Calculated properties

With r²SCAN, we obtain for the fcc Cu(111) / L12 Al3Zr(111) junction (layers listed bottom to top, 16:3 commensurate supercell, up to 0.5% strain, close-packed directions misaligned by 30° between successive crystals) (remark: an idealized interface) a net charge per unit area of the bottom Cu from Bader analysis of -5.3 e/nm² and a net Bader charge per unit area of the upper Al<sub>3</sub>Zr of 5.3 e/nm².

Calculations on the fcc Cu(111)/Ta-terminated rocksalt TaN(111)/fcc Cu(111) heterostructure with a TaN thickness of 15 atomic planes (bottom/middle/top, surface cell ratio 13:9:13, ε<sub>max</sub> = 1.5%, in-plane rotation of close-packed rows between adjacent crystals 14° (lower interface), 14° (upper interface), twin-related leads) with r²SCAN (remark: an idealized interface) yield a net charge per unit area of the bottom Cu from Bader analysis of -5.0 e/nm², a Bader charge transfer per unit area, TaN (positive when the TaN donates electrons) of 10.0 e/nm² and a net charge per unit area of the top Cu from Bader analysis of -5.0 e/nm².

With r²SCAN, we obtain for the fcc Cu(111) / 1 atomic plane of rock-salt TiN(001) / fcc Cu(111) junction (bottom-up layer order, 5:3:5 surface meshes in the common cell, largest strain 2.3%, in-plane misorientation of close-packed rows 14° between layers 1 and 2 and 14° between layers 2 and 3, crystal axes of the two leads aligned) (remark: an idealized interface) a net charge per unit area of the bottom Cu from Bader analysis of -1.0 e/nm², a Bader charge transfer per unit area, TiN (positive when the TiN donates electrons) of 1.8 e/nm² and a net charge per unit area of the top Cu from Bader analysis of -0.8 e/nm².

With r²SCAN, we obtain for the fcc Cu(111)/rocksalt ZrN(001)/fcc Cu(111) heterostructure with a ZrN thickness of 4 atomic planes (lowest layer first, 2D unit cells matched 15:8:15, largest strain 1.7%, close-packed atomic rows parallel, two aligned leads) (remark: an idealized interface) a net charge per unit area of the bottom Cu from Bader analysis of -2.7 e/nm², a Bader charge transfer per unit area, ZrN (positive when the ZrN donates electrons) of 5.5 e/nm² and a net charge per unit area of the top Cu from Bader analysis of -2.8 e/nm².

With r²SCAN, we obtain for the fcc Cu(111) / bcc Mo(110) junction (layers listed bottom to top, 11:9 commensurate supercell, up to 1% strain, close-packed directions misaligned by 5° between successive crystals) (remark: an idealized interface) a net charge per unit area of the bottom Cu from Bader analysis of -2.2 e/nm² and a net charge per unit area of the top Mo from Bader analysis of 2.2 e/nm².

Calculations on the fcc Cu(111) / Al3-terminated C15 Al2Ca(111) junction (layers listed bottom to top, 19:4 commensurate supercell, up to 1.2% strain, close-packed directions misaligned by 23° between successive crystals) with r²SCAN (remark: an idealized interface; a layer is distorted or partly rebuilt) yield a net charge per unit area of the bottom Cu from Bader analysis of -8.7 e/nm² and a net Bader charge per unit area of the upper Al<sub>2</sub>Ca of 8.7 e/nm².

With r²SCAN, we obtain for the fcc Cu(111) / ThSi2-type LaSi2(100) junction (listed from the bottom up, matched at 22:2 surface cells, strained by up to 2.5%, each crystal's close-packed rows turned from the last one's by 12°) (remark: an idealized interface) a net charge per unit area of the bottom Cu from Bader analysis of -1.7 e/nm² and a net Bader charge per unit area of the upper LaSi<sub>2</sub> of 1.7 e/nm².

With r²SCAN, we obtain for the fcc Cu(111) – a-Ti<sub>2</sub>ON – fcc Cu(111) junction, a-Ti<sub>2</sub>ON melt-quenched and about 10 Å thick (energy minimum of 3 small configurations, bottom-up stacking, close-packed rows parallel, lead orientations aligned) (remark: a learned potential made the glass) a net charge per unit area of the bottom Cu from Bader analysis of -3.8 e/nm², a Bader charge transfer per unit area, Ti<sub>2</sub>ON (positive when the Ti<sub>2</sub>ON donates electrons) of 7.3 e/nm² and a net charge per unit area of the top Cu from Bader analysis of -3.5 e/nm².

Calculations on the fcc Cu(111) / Ta-terminated CuAl2-type Ta2Si(110) junction (layers listed bottom to top, 4:1 commensurate supercell, up to 0.2% strain, close-packed directions misaligned by 29° between successive crystals) with r²SCAN (remark: an idealized interface; a lower structure may exist) yield a net charge per unit area of the bottom Cu from Bader analysis of -2.6 e/nm² and a net Bader charge per unit area of the upper Ta<sub>2</sub>Si of 2.6 e/nm².

Calculations on the fcc Cu(111) / 4 atomic planes of bcc Ta(110) / hcp Ru(0001) junction (films in order from the bottom, supercell of 25/18/22 surface cells, strained ≤ 1.4% to match, close-packed rows of each film at 10° then 5° to those of the film below) with r²SCAN (remark: an idealized interface) yield a net charge per unit area of the bottom Cu from Bader analysis of -3.9 e/nm², a Bader charge per area on the Ta (positive = electron loss) of 9.2 e/nm² and a net charge per unit area of the top Ru from Bader analysis of -5.2 e/nm².

With r²SCAN, we obtain for the fcc Cu(111) / Pnma Ru2Si(010) junction (listed from the bottom up, matched at 20:3 surface cells, strained by up to 1.8%, each crystal's close-packed rows turned from the last one's by 2°) (remark: an idealized interface) a net charge per unit area of the bottom Cu from Bader analysis of 0.2 e/nm² and a net Bader charge per unit area of the upper Ru<sub>2</sub>Si of -0.2 e/nm².

With r²SCAN, we obtain for the fcc Cu(111) / Lu-terminated CrB-type LuSi(010) junction (bottom-to-top order, commensurate at 6:2 surface unit cells, ≤3% strain, close-packed directions aligned) (remark: an idealized interface) a net charge per unit area of the bottom Cu from Bader analysis of -3.5 e/nm² and a net Bader charge per unit area of the upper LuSi of 3.5 e/nm².

With r²SCAN, we obtain for the fcc Cu(111) / 1 atomic plane of bcc Ta(110) / fcc Cu(111) junction (bottom-up layer order, 14:10:14 surface meshes in the common cell, largest strain 2.1%, in-plane misorientation of close-packed rows 9° between layers 1 and 2 and 9° between layers 2 and 3, crystal axes of the two leads aligned) (remark: an idealized interface; a layer is distorted or partly rebuilt; a lower structure may exist) a net charge per unit area of the bottom Cu from Bader analysis of -3.7 e/nm², a Bader charge per area on the Ta (positive = electron loss) of 7.3 e/nm² and a net charge per unit area of the top Cu from Bader analysis of -3.7 e/nm².

With r²SCAN, we obtain for the fcc Cu (bottom) / fcc Rh (top) interface on (001) planes (layers listed bottom to top, 10:9 commensurate supercell, up to 0.4% strain, close-packed directions misaligned by 18° between successive crystals) (remark: an idealized interface) a net charge per unit area of the bottom Cu from Bader analysis of 1.2 e/nm² and a net charge per unit area of the top Rh from Bader analysis of -1.2 e/nm².

With r²SCAN, we obtain for the fcc Cu(111) – a-W<sub>5</sub>Si<sub>3</sub> – fcc Cu(111) junction, a-W<sub>5</sub>Si<sub>3</sub> melt-quenched and about 10 Å thick (energetically lowest of 3 small configurations, bottom layer first, close-packed directions parallel, twinned leads) (remark: a learned potential made the glass) a net charge per unit area of the bottom Cu from Bader analysis of -1.1 e/nm², a Bader charge transfer per unit area, W<sub>5</sub>Si<sub>3</sub> (positive when the W<sub>5</sub>Si<sub>3</sub> donates electrons) of 2.5 e/nm² and a net charge per unit area of the top Cu from Bader analysis of -1.3 e/nm².